Computed values

We ran SCAN on Ti3N2O3 (Cmc21) (under biaxial strain of +2.4% in the (001) plane) (remark: doubtful) and found that its average electron effective mass is 1.80 m0. We ran PBE on α-sodium aluminum dioxide (+1% strain along the [1-100] axis, no transverse cell relaxation) and found that its average electron effective mass is 0.38 m0. When Pb2HfSnO6 (Fm-3m) is calculated with PBE, the average electron effective mass is 0.27 m0. We ran r2SCAN+rVV10 on SrZnF4 (Cmc21) and found that its average electron effective mass is 0.54 m0.